Calculations on AlAuAg (space group I4mm) with r2SCAN yield a mean Bader charge (Ag) of -0.37 e, a mean Bader charge (Au) of -1.29 e and a mean Bader charge (Al) of 1.66 e.

Calculations on Ga9Cu2Sc3 (space group Immm) with r2SCAN yield a mean Bader charge (Sc) of 1.49 e, a mean Bader charge (Cu) of -0.44 e and a mean Bader charge (Ga) of -0.40 e.

With r²SCAN+rVV10, we obtain for VCo2Te3 (space group P21/m) a mean Bader charge (Co) of 0.04 e, a mean Bader charge (V) of 1.14 e and a mean Bader charge (Te) of -0.41 e.

Calculations on Ir2Ac4Se (space group R-3m) with r²SCAN+rVV10 yield a mean Bader charge (Ac) of 1.41 e, a mean Bader charge (Ir) of -2.11 e and a mean Bader charge (Se) of -1.41 e.